Simulation summary

Crystal; System; Method; DOS near EF (about ±0.2 eV) [states/eV per atom]; Spin polarisation in the vicinity of the Fermi level [%]; Maximum spin magnetic moment on a single atom [μ_B]
Fe2CoPdNi2; (100)-oriented slab, roughly 11 angstroms thick, using the ordered phase's crystallographic axes; HSE12s; 0.307; -21.91; 3.514